Simulation summary

We ran r²SCAN+D3(BJ) on Ti2Br5F (No. 38) and found that its calculated E_gap is 0.42 eV.